Simulation summary

We ran PBEsol on the (010) surface of TiVO4 (Cmmm) (9.8 Å film) and found that its surface energy is 0.53 J/m2.
When the (010) surface of WMo2 (C2/m) (4.4 Å film) is calculated with PBEsol, the surface energy is 3.17 J/m2.
We ran PBE on Al5PAs3Sb(11-20) surface (No. 160) (6.1 Å film) and found that its surface energy is 0.68 J/m2.
We ran LDA on gamma′-Cu3Al(100) surface (6.4 Å film) (remark: doubtful: it includes the strain energy of another functional's geometry) and found that its surface energy is 1.73 J/m2.
When the (001) surface of orthorhombic MnP (Pnma) (11.7 Å film) is calculated with PBE, the surface energy is 1.95 J/m2.
We ran PBE on ZrTiC2(11-20) surface (No. 166) (6.4 Å film) and found that its surface energy is 3.08 J/m2.
We ran r²SCAN on the (001) surface of FeB-type TiSi (Pnma) (7.4 Å film) (remark: doubtful: it includes the strain energy of another functional's geometry) and found that its surface energy is 2.58 J/m2.
We ran PW91 on the (11-20) surface of CdZnTe2 (R3m) (9.0 Å film) and found that its surface energy is 0.23 J/m2.
When LaCoSi(100) surface (No. 129) (10.1 Å film) is calculated with SevenNet-0 (machine-learned potential), the surface energy is 1.01 J/m2.
When SnSi2(110) surface (No. 141) (7.0 Å film) is calculated with PET-OMAD-S (machine-learned potential), the surface energy is 1.08 J/m2.
When the (110) surface of Fe2CuNi (P4/mmm) (7.1 Å film) is calculated with vdW-DF-cx (remark: doubtful: it includes the strain energy of another functional's geometry), the surface energy is 2.48 J/m2.
We ran PBE on the (11-20) surface of ScGaAlN3 (P3m1) (8.1 Å film) (remark: doubtful: it includes the strain energy of another functional's geometry) and found that its surface energy is 1.52 J/m2.